| crystal | space group | case | theory | remark | result |
|---|---|---|---|---|---|
| ordered MoSe0.5Te1.5 | P3m1 | - | rev-vdW-DF2 | - | hole effective mass (harmonic mean over directions) 1.755 mₑ |
| ordered ZnS0.5Se0.5 | R3m | - | PBEsol | - | hole effective mass (harmonic mean over directions) 0.277 mₑ |
| Mo3S4Se4W | Pm | +2% biaxial strain in the (001) plane, other dimensions held | rev-vdW-DF2 | - | hole effective mass (harmonic mean over directions) 0.833 mₑ; elastic strain energy 10.87 meV atom⁻¹; ⟨σ_∥⟩ (tension positive) 4.568 GPa |
| scandium yttrium gallium nitride ScYGa2N4 | Pm | - | PBEsol | doubtful | hole effective mass (harmonic mean over directions) 1.831 mₑ |
| Pb3Hg2S5 | C2/m | - | revTPSS | doubtful: the gap is so narrow that the bands may be inverted | hole effective mass (harmonic mean over directions) 0.617 mₑ |
| lanthanum lutetium aluminum oxide La2LuAlO6 | C2/m | -1.2% uniaxial strain along [010] | r2SCAN | - | hole effective mass (harmonic mean over directions) 1.334 mₑ; elastic strain energy 1.420 meV atom⁻¹; σ_uniaxial (tensile > 0) -2.792 GPa |
| strontium barium zirconium oxide SrBaZr2O6 | P4/mmm | - | r2SCAN+rVV10 | doubtful | hole effective mass (harmonic mean over directions) 1.266 mₑ |
| ordered Ge0.5Si0.5O2 | C2221 | +2% uniaxial strain along [001] | GLLB-SC | - | hole effective mass (harmonic mean over directions) 2.922 mₑ |
| WMo3S8 | Pmm2 | +3% biaxial strain in the (010) plane | r2SCAN+rVV10 | - | hole effective mass (harmonic mean over directions) 0.626 mₑ; elastic strain energy 27.62 meV atom⁻¹; ⟨σ_∥⟩ (tension positive) 7.959 GPa |
| Br3Cs2I3Zr | R3m | +3% biaxial strain in the (0001) plane | PBEsol | - | hole effective mass (harmonic mean over directions) 0.794 mₑ; elastic strain energy 3.995 meV atom⁻¹; ⟨σ_∥⟩ (tension positive) 0.488 GPa |
| CsSbP2O8 | P-3 | +1.6% uniaxial strain along [0001], other dimensions held | PBEsol | - | hole effective mass (harmonic mean over directions) 2.429 mₑ; elastic strain energy 0.148 meV atom⁻¹; σ_uniaxial (tensile > 0) 0.574 GPa |
| CdZnTe2 | P3m1 | -0.75% biaxial strain in the (0001) plane | PBE | - | hole effective mass (harmonic mean over directions) 0.176 mₑ; elastic strain energy 1.027 meV atom⁻¹; ⟨σ_∥⟩ (tension positive) -0.574 GPa |
| cesium zinc chloride Cs3ZnCl5 | I4/mcm | - | r2SCAN | doubtful | hole effective mass (harmonic mean over directions) 2.323 mₑ |
| ordered Hf0.5Ti0.5O2 | P-421m | +1% uniaxial strain along [100], other dimensions held | PBE | - | hole effective mass (harmonic mean over directions) 2.656 mₑ; elastic strain energy 0.748 meV atom⁻¹; σ_uniaxial (tensile > 0) 2.498 GPa |
| BrGeI2Rb | Cm | +1.2% uniaxial strain along [001] | PBE+D3(BJ) | - | hole effective mass (harmonic mean over directions) 0.134 mₑ |
| HfS2Se6Sn3 | P3m1 | +1.6% biaxial strain in the (0001) plane | LDA | - | hole effective mass (harmonic mean over directions) 0.505 mₑ; elastic strain energy 4.767 meV atom⁻¹; ⟨σ_∥⟩ (tension positive) 1.965 GPa |
| γ-silicon nitride | Fd-3m | -1.5% biaxial strain in the (001) plane | PBEsol | doubtful | hole effective mass (harmonic mean over directions) 0.808 mₑ |
| AlAsGaP | Pmm2 | -2.4% uniaxial strain along [010], other dimensions held | rSCAN | - | hole effective mass (harmonic mean over directions) 0.248 mₑ; elastic strain energy 6.498 meV atom⁻¹; σ_uniaxial (tensile > 0) -4.068 GPa |
| HfO8Si3 | P2/m | - | PBEsol | - | hole effective mass (harmonic mean over directions) 1.608 mₑ |
| Al2ClN | - | two-dimensional (2D) nanosheet | PBEsol+D3(BJ) | - | hole effective mass (harmonic mean over directions) 1.312 mₑ |
| spinel MgO4Rh2 | - | - | revPBE | - | hole effective mass (harmonic mean over directions) 2.743 mₑ |
| gadolinium lanthanum oxide GdLaO3 | P3m1 | - | LDA | doubtful | hole effective mass (harmonic mean over directions) 1.311 mₑ |
| YScInN3 | Cm | +3% shear strain between [001] and [010] | mBJ | - | hole effective mass (harmonic mean over directions) 0.569 mₑ |
| HfGeSi2O8 | I-4m2 | - | PBEsol | - | hole effective mass (harmonic mean over directions) 1.958 mₑ |